{"formula": "zinc-blende gallium(III) phosphide", "case": "S_i migration, path: the lowest for long-range travel, charge 0", "xc": "PBEsol", "remark": "not checked against measurements", "E_mig [eV]": 0.78, "activation volume for migration (positive when the barrier increases with pressure) [Å³]": 2.6, "lowest slope of migration energy vs. tensile biaxial strain in the (001) plane among hop orientations [meV/%]": -42, "strain derivative of the migration barrier for biaxial strain in the (001) plane (tensile positive), maximum over orientations [meV/%]": 39, "lower limit over orientations of the slope of hopping barrier versus tensile strain, uniaxial loading along [110] [meV/%]": -35, "maximum strain derivative of the migration barrier over orientations, uniaxial stress along [110] (tensile strain positive) [meV/%]": 72}
{"formula": "(101)-oriented α-cristobalite SiO2 with a single-silanol surface concentration of 4.9 × 10¹⁴ cm⁻²", "case": "O atom (in C4H10AlO3; bonded to O and Al; accepting an H bond from O) of the adsorbed product of the step O-AlEt2* + O3 → O-AlEt(OOOEt)* (earlier: AlEt3 monomer binds at O-H and loses Et as C2H6), coverage = 0.61/nm2", "xc": "PBEsol ΔSCF on r²SCAN+rVV10 geometries", "remark": "its lab check passed, but had no case like this; the product may have lower forms", "BE(O 1s) relative to E_vac of the surface prior to adsorption (single-line experimental calibration) [eV]": 537.63, "O 1s BE shift from the substrate signal [eV]": -0.31}
{"formula": "theta-aluminum oxide", "case": "H–N complex (H_i–N_O), charge +1, spin 1/2, on the O site with 3 Al at a mean 1.79 Å, about C1 symmetry, nucleus: O with 3 Al at 1.75 to 1.87 Å, 2.9 Å from the atom with the most spin", "xc": "HSE06", "remark": "this charge is never the stable one", "¹⁷O principal hyperfine coupling constant (smallest in magnitude) [MHz]": -0.01, "¹⁷O A-tensor eigenvalue of intermediate magnitude [MHz]": 0.01, "largest-magnitude principal value of the ¹⁷O hyperfine tensor [MHz]": -11.2, "core-polarisation term of the isotropic ¹⁷O HFCC [MHz]": 2.83}
{"formula": "formation of N(CH3)2* and NH2* from (CH3)2NNH2* on ruthenium (0001) precovered with NH at an areal density of 9.8 × 10¹⁴ cm⁻²", "case": "slab area 1.02 × 10⁻¹⁴ cm² per cell", "xc": "rev-vdW-DF2", "remark": "this method missed its lab check on clean surfaces' barriers; the layer rearranges into a higher form than its reference, and a lower one may exist; any barrier to entering the layer is left out", "transition-state energy relative to the gas-phase reactant [eV]": 0.06}
{"formula": "the reaction Al(C2H5)2F* → Al(C2H5)F* + C2H5* on Al/Ru-terminated RuAl(110)", "xc": "harmonic transition-state theory on optB88-vdW//rev-vdW-DF2", "remark": "the same calculation in rev-vdW-DF2 missed its lab check on barriers", "log10(k1/s⁻¹), forward step, T = 200 °C": 12.2, "log10(k1/s⁻¹), forward step, T = 300 °C": 12.3, "log10(k1/s⁻¹), forward step, T = 400 °C": 12.4, "log10 of the site-normalized backward rate constant in s⁻¹ at unit coverages, 300 °C": 10.7, "log₁₀ of the surface reaction probability per collision from the gas phase at 300 °C": 0.0}
{"formula": "gaseous WH2(PH2)Cp", "xc": "PW6B95-D3(BJ)//ωB97X-D3(BJ)", "S–T gap (E_triplet − E_singlet) [kJ/mol]": 31.6}
{"formula": "β-Si3N4(0001) surface terminated with 6.0 NH2 and 6.0 NH per nm²", "case": "band of the Si-N stretch of NH2 bonded to Si (3 modes per cell) at the reacting site before the step N-H* + HfCp(NMe2)3 → N-Hf(C5H5)(NMe2)2* + HNMe2, computational cell 1.5 nm² in area", "xc": "r²SCAN+rVV10", "remark": "such values missed their lab check in r2SCAN+rVV10", "ω_harm (lowest mode of the band) [cm-1]": 833, "harmonic vibrational frequency of the band's highest mode [cm-1]": 846, "harmonic frequency (E ⊥ surface) [cm-1]": 846, "harmonic wavenumber ν̃ probed by an in-plane electric field [cm-1]": 833}
{"formula": "gaseous VCl3(NMe2)", "case": "name: trichloro(dimethylamido)vanadium", "xc": "G0W0@ωB97X-D3(BJ)//ωB97X-D3(BJ)", "remark": "not checked against measurements", "negative of the energy of occupied level 1 relative to vacuum, counted from the highest, degenerate levels grouped [eV]": 9.2, "negative of the energy of occupied level 2 relative to vacuum, counted from the highest, degenerate levels grouped [eV]": 9.8, "negative of the energy of occupied level 3 relative to vacuum, counted from the highest, degenerate levels grouped [eV]": 10.2, "negative of the energy of occupied level 4 relative to vacuum, counted from the highest, degenerate levels grouped [eV]": 11.1, "negative of the energy of occupied level 5 relative to vacuum, counted from the highest, degenerate levels grouped [eV]": 11.6, "negative of the energy of occupied level 6 relative to vacuum, counted from the highest, degenerate levels grouped [eV]": 11.9}
{"formula": "ordered Mg0.75Cd0.25Te", "sg": "No. 215", "case": "Au dopant on a Cd site (AuCd), chemically ordered alloy", "xc": "r²SCAN+rVV10", "r_min(Au–Te), charge state q = 0 [Å]": 2.74, "displacement of Au from the lattice site in charge state 0 [Å]": 0.07}
{"formula": "ordered GeSe0.75S0.25", "sg": "No. 2", "case": "Sb dopant on a Ge site (SbGe), chemically ordered alloy, 2i lattice site, coordination shell of 1 S and 2 Se with mean radius 2.53 Å", "xc": "r²SCAN+rVV10 with HSE06 band edges", "remark": "this method missed its lab check", "highest stable charge state [e]": 1, "lower limit of the stable charge states [e]": -1}
{"formula": "CH3NHCH2CH2N(CH3)CH3(a) → CH3N(CH3)CH2CH2NCH3(a) + H(a) on the Al-terminated (10-11) face of Ni2Al3", "xc": "r²SCAN+rVV10//rev-vdW-DF2", "remark": "not checked against measurements", "reaction energy for separately adsorbed reactants and products [eV]": -0.83}
{"formula": "ordered Hf0.5Zr0.5O2", "sg": "No. 7", "case": "W–Al complex (WHf–AlHf), polar o-phase, (001) planes stacked Hf/Zr/Hf/Zr, q = +1", "xc": "r2SCAN", "remark": "such values missed their lab check", "O 1s binding energy shift from the defect-free crystal in the initial-state approximation, for one atom 3.7 Å from the defect centre (lower value of 2 site types at this distance) [eV]": -0.11, "initial-state chemical shift of the oxygen 1s binding energy, referenced to the perfect lattice, for the atom with the higher value of 2 distinct kinds lying 3.7 Å from the centre of the defect [eV]": 0.25, "initial-state O 1s core-level shift ΔEB with respect to the perfect crystal for the atom at 4.1 Å from the defect centre [eV]": 0.23}
{"formula": "C", "sg": "Fd-3m", "case": "manganese substitutional, charge +1, spin 1, about C3v symmetry, nucleus: C with 4 C at 1.53 to 1.55 Å, 3.91 Å from the atom with the most spin, mean of 12 alike", "xc": "PBEsol on HSE06 geometries", "¹³C isotropic hyperfine parameter a_iso [MHz]": -0.02, "¹³C anisotropic hyperfine parameter b (A∥ = a + 2b) [MHz]": -0.18, "spin density integrated over the atom's Voronoi cell [electrons]": -0.001}
{"formula": "amorphous In-Zn mixed oxide with a molar In-to-Zn ratio of 2:1", "case": "O atom (bonded to 3 In and 1 Zn; 2.97 Å from the defect) at an O vacancy (charge 0; the missing O was bonded to 3 In and 1 Zn; nearest metals In at 2.0 Å, In at 2.1 Å, In at 2.5 Å, Zn at 2.8 Å and In at 3.0 Å)", "xc": "r2SCAN", "remark": "such values missed their lab check; a learned potential made the glass; it may ionize in a larger cell; the sign means little, as η is near 1", "nuclear quadrupole coupling constant C_Q of ¹⁷O [MHz]": 2.77, "EFG asymmetry parameter η": 0.90}
{"formula": "β-Ga2O3", "sg": "C2/m", "case": "Be on Ga's site next to interstitial Li, charge +1, spin 1/2, on the Ga site with 4 O at a mean 1.84 Å, about Cs symmetry, nucleus: Ga with 6 O at 1.91 to 2.08 Å, 2.08 Å from the atom with the most spin, mean of 2 alike", "xc": "DD-PBE0 on HSE06 geometries", "remark": "the isotropic part lacks core polarization", "⁶⁹Ga isotropic hyperfine coupling [MHz]": -52.3, "⁶⁹Ga anisotropic hyperfine parameter b (A∥ = a + 2b) [MHz]": 0.47}
{"formula": "Ga3AlP4", "sg": "P-43m", "case": "interstitial As, an ordered alloy, in the growth that favours it most, with chemical potentials relative to the elements of 0 eV for As", "xc": "r²SCAN with HSE06 band edges", "remark": "a lower state may be missing; the guest may have taken a host atom's site; not checked against measurements", "formation energy E_f of the defect with charge +1 for a Fermi level at the top of the valence band [eV]": 2.83, "formation energy with the Fermi level at midgap [eV]": 3.98}
{"formula": "gas-phase abstraction Cu(iPr-amd) + NH2 → Cu(CH3CH(CH2)NC(CH3)NCH(CH3)CH3) + NH3", "case": "iPr-amd: N,N'-diisopropylacetamidinate", "xc": "ωB97X-D3(BJ)", "partial atomic charge (Hirshfeld) on Cu in product 1 [e]": 0.43, "distance between the newly bonded N and H atoms in the second product [Å]": 1.01, "Mayer bond order (MBO) of the newly formed N–H bond in the second product": 1.00, "Hirshfeld charge of the nitrogen atom in the second product [e]": -0.33}
{"formula": "Ge(SiH3)3-H + H2O2 + F⁻ in water, oxidation at the Ge-H bond (cluster model of SiGe)", "case": "3 additional explicit water molecules, 1 M preassociated etchant, single-step oxidation", "xc": "ωB97M-V/C-PCM//B3LYP-D4", "remark": "this method missed its lab check", "ΔG of the reactant complex vs. separated reactants (25 °C) [kJ/mol]": 30.6, "free energy of the product complex with respect to the isolated reactants at 25 °C [kJ/mol]": -312.5}
{"formula": "Mo5Si3-on-Mo5Si3(110) thermal ALD (Si-terminated starting surface, MoO2Br2 pulse then SiH2Cl2 pulse)", "case": "doses: 10 Pa for 2 s then 100 Pa for 10 s, with 5 s purges", "xc": "a mean-field microkinetic model on rev-vdW-DF2 (worse than guessing on published processes)", "remark": "this model missed its lab check; some by-products' volatility is assumed; saturation is unsure, as dense layers rebuild the surface; no growth of Mo5Si3, with solid SiO2 favoured; that may be false, as this functional puts deposition too far uphill", "net Mo loading per cycle at T = 400 °C [atoms/nm²]": 0.00, "net Si loading per cycle at T = 400 °C [atoms/nm²]": 0.00}
{"formula": "isolated Pd adatom at a close-packed step edge of Ta(110)", "xc": "r²SCAN+rVV10", "remark": "this method missed its lab check on barriers; the slab's magnetism may be an artefact", "energy barrier for hops parallel to the step, at its lower edge [eV]": 0.514}
{"formula": "copper dialuminide (CuAl2)", "sg": "No. 140", "case": "Ar on Al's site near Al on Cu's site", "xc": "r²SCAN + defect scattering theory", "remark": "not checked against measurements", "isotropic average of the dilute-limit defect resistivity per at.% [μΩ cm per at.%]": 13.3, "dilute-limit defect resistivity per at.% for current along a [μΩ cm per at.%]": 14.3, "Δρ0,c per at.% in the dilute limit [μΩ cm per at.%]": 11.3}
{"formula": "Pca2₁ Hf0.5Zr0.5O2 with 6.25% Mg on cation sites, compensated by vacancies on 3.12% of O sites", "case": "film constrained in plane to the (111) net of the polar phase, biaxially strained by +2%, own lowest-energy orientation, alloy modeled by one Hf15Zr15Mg2O62 SQS", "xc": "PBEsol", "remark": "not checked against measurements", "smallest pseudocubic lattice constant [Å]": 5.083, "second-longest pseudocubic lattice parameter [Å]": 5.118, "longest edge of the pseudocubic cell [Å]": 5.217}
{"formula": "2×2 Al adatom structure of clean AlN(000-1)", "case": "neutral P atom on N's site, slab model with a 1.00 nm² lateral cell", "xc": "rev-vdW-DF2//r²SCAN+rVV10", "remark": "r2SCAN+rVV10 missed its lab check", "E_seg from atomic layer 5 to a surface-layer site carrying an adatom (negative if favourable) [eV]": -2.43, "ΔE_seg, 5th atomic layer → threefold outermost-layer site (< 0 if favourable) [eV]": -1.83, "segregation energy from the fifth to the third atomic layer (negative if favorable) [eV]": -1.52}
{"formula": "amorphous Na2Si2O5", "case": "one H2O molecule, at one cell's bottleneck, in a ring of 4 Na, 2 Si and 6 O atoms, centred 1.45 Å from the nearest atom of the undisturbed glass, closest contact H to O 1.53 Å", "xc": "PBE0-D3(BJ) on r²SCAN+rVV10 geometries", "remark": "not checked against measurements; a learned potential made the glass; bonds of the glass change; for the intact gas, which may also react with the glass; a lower path may be missing", "activation energy of permeability (peak of the lowest-barrier path across the glass, gas-phase reference) [eV]": -0.33, "energy barrier for diffusion along the easiest path through the glass (highest point minus lowest-energy site) [eV]": 0.92}
{"formula": "interstitial H in a stack of monoclinic HfO2(001) between TiN(111) electrodes", "case": "2.8 Å inside the electrode from interface 1, 6.3×10¹³ per cm²", "xc": "LAK", "remark": "one site in one model; only its sign was checked against measurements", "ΔΦe, positive for increasing effective work function [eV]": 0.03}
{"formula": "gallium antimonide (GaSb)", "sg": "No. 216", "case": "missing gallium atom at the antimony-terminated core of the 90° Shockley partial, Burgers vector 1/6⟨112⟩, line along ⟨110⟩, glide plane (111), core structure: glide set, with the double-period reconstruction, one defect per 17.3 Å of line", "xc": "r2SCAN", "distance of the lowest-energy site from the dislocation core centre, charge state -3 [Å]": 1.2, "excess Voronoi cell volume in the defect-free core at its preferred segregation site (charge state -3) [%]": 2.3}
{"formula": "Co(C6H5N3)(OH)(H2O)4²⁺ (aq)", "case": "octahedral, singlet, ligand bound by 1 ring N, protonated at ring N; ligand, in any protonation state: benzotriazole", "xc": "B3LYP-D4/C-PCM with no outer waters", "highest harmonic frequency [cm-1]": 3785}
{"formula": "cubic yttria", "sg": "No. 206", "case": "H–Hf complex (H_i–Hf_Y), charge +1, spin 1/2, on the Y site with 6 O at a mean 2.28 Å, about C1 symmetry, nucleus: O with 4 Y at 2.26 to 2.33 Å and 1 H at 2.42 Å, 2.42 Å from the atom with the most spin", "xc": "DD-PBE0 on HSE06 geometries", "remark": "this charge is never the stable one", "¹⁷O A_iso [MHz]": -21.1, "¹⁷O dipolar hyperfine coupling T (A∥ = a_iso + 2T) [MHz]": -13.7, "¹⁷O CQ [MHz]": -1.26, "spin density integrated over the atom's Voronoi cell [electrons]": 0.079}
{"formula": "extra Ir atom in organosilicate glass (SiCOH) with one methyl group to each Si", "case": "in charge state 0, mean value across supercells", "xc": "DD-PBE0 on r²SCAN geometries", "remark": "not checked against measurements; the glass is a bond-switching model; a saddle is unconfirmed", "migration barrier over 10 Å from the lowest-energy site [eV]": 2.28}
{"formula": "cubic gallium(III) arsenide", "case": "vacancy–B complex (VGa–BGa), charge -2, spin 1/2, about Cs symmetry, nucleus: As with 1 B at 2.16 Å and 3 Ga at 2.49 Å, 3.48 Å from the atom with the most spin", "xc": "DD-PBE0 on HSE06 geometries", "remark": "the isotropic part lacks core polarization", "A_iso(⁷⁵As) [MHz]": 58.5, "axial hyperfine interaction parameter b for ⁷⁵As (where A∥ = a + 2b) [MHz]": 13.9}
{"formula": "amorphous multicomponent oxide with In, Ga and Zn cations in a mole ratio of 1:4:1", "case": "In atom (bonded to 5 O; 3.46 Å from the defect) at interstitial H (charge -1; as H on metal; nearest metals Ga at 1.6 Å, Zn at 2.7 Å, Ga at 3.1 Å, Ga at 3.2 Å and Zn at 3.3 Å)", "xc": "r2SCAN", "remark": "such values missed their lab check, which had only other elements; a learned potential made the glass; usually not the lowest form at this charge", "quadrupole coupling constant C_Q of ¹¹⁵In [MHz]": -253, "EFG asymmetry parameter η": 0.86}
{"formula": "monoclinic zirconium dioxide", "case": "C dopant on an O site (CO), O site, CN = 4 (Zr), d_avg = 2.21 Å, M = 0 μB (q = 0), 1 μB (q = -1), metastable at q = 0", "xc": "r2SCAN", "remark": "one charge is never the lowest (negative U); a lower electronic state was found; one vibration describes it poorly; from an extrapolated curve; such barriers missed their lab check, and real ones can be far lower", "Eb,n (classical, CC diagram, q = 0 before capture) [eV]": 0.13}